First-principles data

Ge vacancy defect near the (001) Ge/GeO<sub>2</sub> interface, 0.9 Å into the Ge from interface 1, at a site bonded to 2 Ge + 2 O
functional: HSE06
remark: one site in one model; one charge is only metastable; the defect moves or rebonds away from this site; includes a wider rearrangement of the stack; the carrier is trapped on other atoms nearby; not converged with the cell's size; this method missed its lab check
thermodynamic transition level ε(0/-1) relative to the Ge valence band maximum: 1.05 eV
(0/-1) charge transition level below the CBM of Ge: -0.39 eV
0/-1 CTL referenced to the VBM of amorphous GeO<sub>2</sub>: 4.60 eV
thermodynamic transition level (0/-1), energy below the conduction band minimum of amorphous GeO<sub>2</sub>: 0.58 eV